Simulation summary

| Crystal | System | Method | Isotropic ⁹Be hyperfine coupling a [MHz] | Axial ⁹Be hyperfine coupling b (A∥ = a + 2b) [MHz] | Quadrupole coupling eQVzz/h of ⁹Be [MHz] | Field-gradient asymmetry η | Net spin on the atom (in its Voronoi cell) [electrons] | Net s spin on the atom (in its PAW sphere) [electrons] |
|---|---|---|---|---|---|---|---|---|
| AlN | Sc on the Al site neighboring Be on the Al site (ScAl–BeAl), charge +1, spin 1, about C1 symmetry, nucleus: Be with 3 N at 1.67 to 1.71 Å, part of the defect, 2.57 Å from the atom with the most spin | DFT-HSE06 | 3.87 | -0.37 | 1.98 | 0.52 | 0.005 | -0.006 |